| Formula | Symmetry | Theory | Energy of mixing from GeSi3O8 and SnSi3O8 in the C2 structure [meV/atom] |
|---|---|---|---|
| SnGeSi6O16 | C2 | DFT (PBEsol) | 0.663 |